First-principles data

DFT-r2SCAN predicts that BeK2F4 [No. 62] has a highest polar LO phonon frequency of 907 cm^-1. r2SCAN+U and HSE06 gives TaCo2Sr3O9 [No. 5] (remark: signs depend on the cell's orientation) a d14 coefficient of -30.9 pC/N, a d16 coefficient of -49.4 pC/N, a d21 coefficient of 0.2 pC/N, a d22 coefficient of -1.0 pC/N, a d23 coefficient of 1.0 pC/N and a d25 coefficient of 4.0 pC/N. DFT-r2SCAN predicts that BaLaBS4 [P21/m] has a static relative permittivity of 21.4. r2SCAN+rVV10 and PBEsol+U predicts that AgFe2GaTe4 [I-42m] has a second-order elastic constant C11 of 60.8 GPa, a second-order elastic constant C12 of 45.9 GPa, a second-order elastic constant C13 of 42.3 GPa, a second-order elastic constant C33 of 63.4 GPa, a second-order elastic constant C44 of 22.2 GPa and a second-order elastic constant C66 of 21.8 GPa.